DFT results

Q: What does r2SCAN give for Ti at the Σ17 (410)[001] symmetric tilt grain boundary in fcc Cu (substituting on the most compressed Cu site, one solute atom per 0.79 nm²) (remark: this method missed its lab check)?
A: The energy of the segregated solute minus that of the solute on a substitutional site in bulk Cu is 0.58 eV.